First-principles data

r2SCAN meta-GGA gives orthorhombic Mg₂IrZn in Pmmn, orthorhombic a computed electronic band gap of 0.00 eV.

r2SCAN meta-GGA gives Mn2CoRu in P4/mmm a computed electronic band gap of 0.00 eV.

r2SCAN meta-GGA predicts that orthorhombic Sc₃Co₄Si₄ in Immm, orthorhombic has a computed electronic band gap of 0.00 eV.

HSE06 hybrid DFT predicts that tetragonal Cs₂YbCdBi₂ in P4̄m2, tetragonal has a computed electronic band gap of 0.79 eV.

HSE06 hybrid DFT predicts that monoclinic strontium zinc tungstate has a computed electronic band gap of 4.61 eV.

HSE06 hybrid DFT gives trigonal Cs₂AgCrCl₆ in P3̄m1, trigonal a computed electronic band gap of 3.10 eV.

r2SCAN+rVV10 gives hexagonal ordered Ba₀.₂₅Ca₀.₇₅Se in P6₃/mmc, hexagonal a computed electronic band gap of 2.18 eV.

HSE06 hybrid DFT gives cubic Ag₃InTiSe₄ in P4̄3m, cubic a computed electronic band gap of 2.15 eV.